Calculated properties

## PdAu2Sn4 (C2/m), (010) surface, 10.4 Å film
r2SCAN+SOC results
electron work function: 4.53 eV

## BaMg2LaCo (P4/mmm), V_La⁰, 30-atom supercell, elemental reference states
DFT (PBEsol) results
E_form: 1.88 eV

## CsCo2S2 (I4/mmm), (100) surface, 5.6 Å film
TM results
remark: doubtful: it includes the strain energy of another functional's geometry
E_surf: 0.76 J/m2

## Zr2Pd9Zn (P4/mmm), Ag_Pd (site 4 of 4), sublattice concentration 1/36
HSE06 hybrid DFT results
density of states N(E) averaged over approximately E_F ± 0.4 eV: 0.241 states/eV per atom

## AuGaSe2 (P42/m), As_Se, sublattice concentration 1/16
AM05 results
net magnetic moment of the simulation cell (spin only): 1 μB
max. atomic spin moment m_s: 0.564 μB

## NbV2W3Mo6(0 1 0) slab (Cmmm), thickness t = 14.0 Å
MS-PBEl results
electron work function: 4.07 eV

## Co7Pd2Ni5 (P3m1), Au_Pd (next to 6 Ni and 6 Pd), Au doping level: 16.7%
r2SCAN meta-GGA results
unit-cell parameter a: 2.542 Å
lattice parameter c: 28.67 Å
doped-site bond distance d_avg, averaged over the 12 nearest neighbours: 2.627 Å
change in cell volume per atom: 0.665 %

## CuPtF6 (P-1), Sb_Cu (site 1 of 2), sublattice concentration 1/6
PBEsol+DMFT results
largest persistent d-electron local moment in the paramagnet: 0.942 μB
instantaneous d-shell moment (maximum over sites): 0.991 μB

## Zr3NbS8 (R-3m), sheet, 1 layer
rVV10 results
energy of cleavage: 0.36 J/m2

## BaSeS (Cmcm), isolated sheet, 1-layer-thick film
r2SCAN+D3(BJ) results
energy of cleavage: 0.38 J/m2

## HgIn2PbICl3 (Cm)
r2SCAN meta-GGA results
electron effective mass: 0.41 m0

## CaLaCo4As4 (P4/mmm)
PBEsol+DMFT results
largest persistent d-electron local moment in the paramagnet: 0.433 μB
instantaneous d-shell moment (maximum over sites): 1.422 μB
mass enhancement m*/m: 1.749

## Sc5In2Al (I4/mmm), (100) surface, 8.9 Å film
DFT-LDA results
density of states N(E) averaged over approximately E_F ± 0.2 eV: 1.461 states/eV per atom

## L12 Ni3In, Be_Ni, sublattice concentration 1/24
r2SCAN+rVV10 results
density of states N(E) averaged over approximately E_F ± 0.4 eV: 0.744 states/eV per atom
DOS spin polarization near E_F: -44.37 %
net magnetic moment of the simulation cell (spin only): 5.563 μB
max. atomic spin moment m_s: 0.388 μB

## Mn2CoAl (F-43m), Re_Co, sublattice concentration 1/8
PBEsol+DMFT results
largest persistent d-electron local moment in the paramagnet: 3.250 μB
instantaneous d-shell moment (maximum over sites): 3.482 μB

## Nb2W2Mo(1 1 0) slab (Fmm2), thickness t = 9.1 Å
HSE06 hybrid DFT results
calculated E_gap: 0.00 eV

## MgAgPdAl2 (P-1)
MACE-MPA-0 (machine-learned potential) results
ΔE_f: -0.38 eV atom⁻¹

## NaAlSe2 (C2/m), V_Al⁰, 32-atom simulation cell
DD-PBE0 results
calculated largest spacing between adjacent energy levels near the Fermi level: 1.885 eV
calculated occupied-unoccupied gap: 1.713 eV
net magnetic moment of the simulation cell (spin only): 1 μB
max. atomic spin moment m_s: 0.237 μB

## Ti2Ni2Sn(1 0 0) slab (P42/mnm), thickness t = 13.5 Å
HISS results
electron work function: 3.72 eV

## Au4Ag5InSn2 (P3m1)
r2SCAN meta-GGA results
unit-cell parameter a: 3.071 Å
lattice parameter c: 28.37 Å

## LaTeSe2O (P4/nmm), (100) surface, 6.2 Å film
r2SCAN meta-GGA results
density of states N(E) averaged over approximately E_F ± 0.2 eV: 0.462 states/eV per atom

## Ag3Cd2BiO6 (C2/m), As_O (site 2 of 2), sublattice concentration 1/18
r2SCAN meta-GGA results
remark: doubtful: a label or description may not fit the structure that was computed
doped-site bond distance d_avg, averaged over the 4 nearest neighbours: 2.214 Å

## vacancy-ordered double perovskite Cs2HfBr6 (Fm-3m)
HSE06 hybrid DFT results
calculated lowest direct bandgap: 4.522 eV

## Nb2CP(11-20) slab (P63/mmc), thickness t = 6.5 Å
r2SCAN meta-GGA results
density of states N(E) averaged over approximately E_F ± 0.2 eV: 0.509 states/eV per atom

## SrCuP (P-6m2), (11-20) surface, 6.1 Å film
HSE06 hybrid DFT results
IP: 3.78 eV

## YSc6InN8 (C2/m), V_N⁰ (next to 5 Sc and 1 Y), 32-atom supercell, elemental reference states
MACE-MPA-0 (machine-learned potential) results
E_form: 3.33 eV

## CdZn2Se3 (P3m1), Ga_Zn (site 1 of 2), sublattice concentration 1/8
PET-OMat-S (machine-learned potential) results
ΔE_sub: 0.85 eV

## Co4NiCu (P3m1)
SOGGA results
density of states N(E) averaged over approximately E_F ± 0.2 eV: 0.996 states/eV per atom
DOS spin polarization near E_F: -67.66 %
max. atomic spin moment m_s: 1.636 μB

## InN (F-43m), W_In, sublattice concentration 1/27
DFT-LDA results
remark: doubtful
net magnetic moment of the simulation cell (spin only): 0.001 μB
max. atomic spin moment m_s: 0.000 μB

## Sb2AsS2 (C2/m), Cr_Sb (3-fold site), sublattice concentration 1/12
HSE06+D3(BJ) results
calculated largest spacing between adjacent energy levels near the Fermi level: 0.556 eV
calculated occupied-unoccupied gap: 0.556 eV
net magnetic moment of the simulation cell (spin only): 3 μB
max. atomic spin moment m_s: 3.122 μB

## NaLi2BiBr6 (R3), neutral Bi interstitial, 40-atom cell, from the pure elements
vdW-DF3-opt1 results
remark: doubtful: it includes the strain energy of another functional's geometry
E_form: 2.07 eV

## SnPt3Se8 (C2/m), Sb substituting for Pt (site 1 of 2), 1 in 6
optB88-vdW results
ΔE_sub: 1.02 eV